First-principles data

Q: What does r2SCAN give for C on O's site next to F on O's site in alpha-Al2O3 [R-3c] (in its lowest form at each charge) (remark: the pair may not be bound; the supercell may bias an open shell's anisotropy; not checked against measurements)?
A: The lowest principal value of the elastic dipole tensor for q = +2, E_F = E_VBM (positive = expansive) is 5.2 eV, the intermediate principal component of the defect elastic dipole in charge state +2, Fermi energy at the valence-band maximum, positive for a defect that expands the host is 9.0 eV and the highest principal component of the elastic dipole tensor, P_max (charge state +2, Fermi level at the valence band maximum, positive for expansion of the host) is 24.5 eV.

Task: estimate the DD-PBE0 on HSE06 geometries result for a N substitutional on O next to a Sc substitutional on Hf in monoclinic hafnium(IV) oxide (charge -1, spin 1/2, on the O site with 4 Hf at a mean 2.20 Å, about C1 symmetry) (remark: this charge is never the stable one).
Answer: sum of Hf atomic spin populations -0.01 electrons, sum of N atomic spin populations 0.80 electrons, sum of O atomic spin populations 0.19 electrons and sum of Sc atomic spin populations 0.03 electrons